Pd4Pt4SiGe3 in I4mm was studied in PBEsol, where its K0 equals 189 GPa.
K2AsOF5 in I4mm was studied in PBEsol, where its K0 equals 20 GPa.
Within PBEsol, In2Ga2BAs5 in Cm is found to have a K0 of 69 GPa.
Within PBEsol, zinc-blende BePo in F-43m is found to have a K0 of 52 GPa.
Within SevenNet-l3i5 (machine-learned potential), Ir7NiSn4 in C2/m is found to have a K0 of 197 GPa.
CsHO in Cmc21 was studied in r2SCAN, where its K0 equals 22 GPa.
Within PBEsol, V4AuAsN2 in P-6m2 is found to have a K0 of 222 GPa.
Within SevenNet-l3i5 (machine-learned potential), Ta10BiSb in C2/m (remark: doubtful: it relaxed to a cell whose proportions differ from the given one's by over 8%) is found to have a K0 of 181 GPa.
Co5Pt4 in I4/mmm was studied in MACE-MPA-0 (machine-learned potential), where its K0 equals 233 GPa.
Ti2MoP2 in P4/mbm was studied in r2SCAN, where its K0 equals 180 GPa.
TaMoNiAl in F-43m was studied in PBEsol, where its K0 equals 199 GPa.
Within r2SCAN, Ba2AuSe in Pmmn is found to have a K0 of 32 GPa.
Ti6Ru5Ir in Immm was studied in PBEsol, where its K0 equals 238 GPa.
Within PBEsol, Ru3Pd4 in C2/m is found to have a K0 of 255 GPa.
Pd2AgSn2 in P-3m1 was studied in PET-OMat-S (machine-learned potential), where its K0 equals 92 GPa.
ordered Sn0.25Ge0.75S0.5Te0.25Se0.25 in Cm was studied in PET-OMat-S (machine-learned potential), where its K0 equals 32 GPa.
ordered Y3Ta0.5Nb0.5O7 in C2 was studied in MACE-MPA-0+D3(BJ) (machine-learned potential), where its K0 equals 142 GPa.
Within PBEsol, HgGePAs in Cc is found to have a K0 of 68 GPa.
Within r2SCAN, ordered AlTe0.25S0.75 in Pm-3m is found to have a K0 of 71 GPa.
Within PBEsol, SrFeOsO6 in P312 (remark: doubtful) is found to have a K0 of 108 GPa.
Within HSE06, ordered W2.5Mo0.5Al in P-4m2 is found to have a K0 of 271 GPa.
Within SevenNet-l3i5 (machine-learned potential), MgLaNi2As2 in P-3m1 is found to have a K0 of 94 GPa.
Within r2SCAN, Hf2Ni2AlAs in I-42d is found to have a K0 of 146 GPa.
Within GFN1-xTB (tight binding), ordered Sn0.125Ge0.6875Si0.1875 in Pm is found to have a K0 of 69 GPa.
CdHgZn2Te4 in Cm was studied in PET-OMat-S (machine-learned potential), where its K0 equals 37 GPa.
Within PBEsol, V5Co8 in R-3m is found to have a K0 of 245 GPa.
Within PBEsol+D3(BJ)-ATM, Sb2S2Te in R3m is found to have a K0 of 52 GPa.
Within PBEsol, MgY8S4 in I4/m is found to have a K0 of 61 GPa.
Within r2SCAN, Mg6STe5 in C2/m is found to have a K0 of 53 GPa.
BaSr2Mg3O6 in C2 was studied in r2SCAN, where its K0 equals 90 GPa.
CoPd2NiGe8 in C2 was studied in PET-OMat-S (machine-learned potential), where its K0 equals 106 GPa.
Within PET-MAD-S 1.6 (machine-learned potential), Hf2TaRu in P4/mmm is found to have a K0 of 149 GPa.